Computed values

α-cristobalite SiO2(101) (Si-H coverage 4.9 nm⁻²), aniline adsorbed, surface cell area 1.63 nm², p = 10 Pa by transition-state theory on rev-vdW-DF2//r2SCAN+rVV10 (remark: not checked against measurements) → log10 θeq of the intact molecule at 250 °C, neglecting reactions -9.2